| Crystal | Method | Remark | Adsorption free energy in the harmonic approximation at 200 °C and 10 Pa [eV] | Adsorption free energy in the harmonic approximation at 300 °C and 10 Pa [eV] | Adsorption free energy in the harmonic approximation at 400 °C and 10 Pa [eV] |
|---|---|---|---|---|---|
| Al(C₂H₅)₃ adsorbed on the Al/Co-terminated CoAl(110) surface | rev-vdW-DF2 | this method missed its lab check on binding energies; some starts fell apart, so it may be short-lived | -0.27 | 0.02 | 0.30 |
| Al(N(CH₃)₂)2F(ads) on RuAl(100) (Al termination) | RPBE//rev-vdW-DF2 | the same calculation in rev-vdW-DF2 missed its lab check on binding energies | -0.32 | 0.01 | 0.34 |
| NO adsorbed on C54-TiSi₂(111) with Si termination | optB88-vdW//rev-vdW-DF2 | the same calculation in rev-vdW-DF2 missed its lab check on binding energies | -1.41 | -1.15 | -0.89 |
| CO₂ adsorbed on Si-terminated IrSi(011) (axes b < a < c) | rev-vdW-DF2 | this method missed its lab check on binding energies | 0.21 | 0.45 | 0.69 |
| CH3CH2I adsorbed on Ni(111) | optB88-vdW//rev-vdW-DF2 | the same calculation in rev-vdW-DF2 missed its lab check on binding energies | 0.09 | 0.34 | 0.57 |
| TiI₄(ads) on TiSi(210) (Si-term., b < c < a) | RPBE//rev-vdW-DF2 | the same calculation in rev-vdW-DF2 missed its lab check on binding energies | 0.35 | 0.62 | 0.90 |
| MoO₂Br* on the Mo/N-terminated β-Mo₂N(001) surface | RPBE//rev-vdW-DF2 | the same calculation in rev-vdW-DF2 missed its lab check on binding energies | -2.36 | -2.05 | -1.75 |
| CHCOH(ads) on Ir(211) | optB88-vdW//rev-vdW-DF2 | the same calculation in rev-vdW-DF2 missed its lab check on binding energies | -2.46 | -2.18 | -1.89 |
| SiF₄(ads) on Mo(111) | r2SCAN+rVV10//rev-vdW-DF2 | the same calculation in rev-vdW-DF2 missed its lab check on binding energies | 0.58 | 0.79 | 0.99 |
| CH₃(ads) on Ru(101̄1) | optB88-vdW//rev-vdW-DF2 | the same calculation in rev-vdW-DF2 missed its lab check on binding energies | -1.29 | -1.05 | -0.80 |
| SiF₄ on the Mo/Si-terminated (110) surface of tetragonal MoSi₂ | r2SCAN+rVV10//rev-vdW-DF2 | the same calculation in rev-vdW-DF2 missed its lab check on binding energies | 0.70 | 0.92 | 1.12 |
| surface-bound AlH(CH₃)Br on aluminum-terminated Al₃Ta(110) | optB88-vdW//rev-vdW-DF2 | the same calculation in rev-vdW-DF2 missed its lab check on binding energies | -0.66 | -0.39 | -0.12 |